Calculated properties

Formula & Symmetry & System & Functional & Formation energy [eV per atom] \\
\hline
C$_2$ONSF & Pca2$_1$ & - & r²SCAN+rVV10 & -0.51 \\
Sn$_4$HgPb$_{11}$Te$_{16}$ & Cm & - & HSEsol & -0.37 \\
PtGe4 & Ccce & - & r2SCAN meta-GGA & -0.04 \\
ordered Ga$_{0.5}$Al$_{0.5}$Sb & I-42d & - & r²SCAN+rVV10 & -0.22 \\
ordered Mg$_{0.8}$Zn$_{0.2}$O & I4/m & - & r2SCAN meta-GGA & -2.69 \\
In2TeSe2 & Cc & - & r2SCAN meta-GGA & -0.60 \\
LaTlP$_2$S$_6$ & P2$_1$/c & - & HSE06 hybrid DFT & -0.96 \\
TcMo$_2$Nb & Pmmm & no spin & r2SCAN meta-GGA & -0.15 \\
NiTeO4 & P21/c & - & r²SCAN+U & -1.22 \\
Ho4Ni3Zn & Pmm2 & - & r2SCAN meta-GGA & -0.42 \\
GaTaCo$_2$ & Fm-3m & - & r2SCAN meta-GGA & -0.37 \\
LiInS2 & Pna21 & - & r²SCAN+rVV10 & -1.12 \\